DFT results

## (101) surface of α-cristobalite SiO$_{2}$ with a single-silanol density of 4.9 nm⁻², O atom (in Cl3HHfInO2; bonded to H and In; accepting an H bond from O) of the adsorbed product of the step In-O-H* + HfCl4 → In-O-HfCl3* + HCl (earlier: InMe3 binds at O-H and loses Me as CH4, then H2O replaces the grafted group's Me with OH, releasing CH4 (twice)), areal coverage of 0.61 per square nanometer
r²SCAN ΔSCF on r²SCAN+rVV10 geometries results
remark: its lab check passed, but had no case like this; the product may have lower forms
O 1s core-level binding energy (CLBE, from the surface's pre-adsorption vacuum level, aligned to one measured peak): 537.72 eV
XPS chemical shift of O 1s from the substrate component: -0.25 eV
O 1s core-level shift excluding final-state screening, relative to the same line of the substrate: -0.16 eV
final-state (screening) contribution to the O 1s binding energy shift from the substrate line: -0.09 eV